First-principles data

A (010)-oriented surface of BaVSn₂F₈ (space group P1̄, triclinic) (5.5 Å film) was studied in r²SCAN, where its ionization potential equals 3.27 eV.